Simulation summary

We ran DFT-LDA on W3MoO12 (P4/mmm) and found that its theoretical band gap is 0.2 eV.
We ran DFT-LDA on PbSn3O4 (Cm) and found that its theoretical band gap is 1.2 eV.
We ran PBE0@PBE on cubic Cs3AlF6 (Fm-3m) (-0.5% uniaxial strain along [110]) and found that its theoretical band gap is 9.6 eV.
We ran DFT (PBEsol) on SrCaF₄ (#123) and found that its theoretical band gap is 6.8 eV.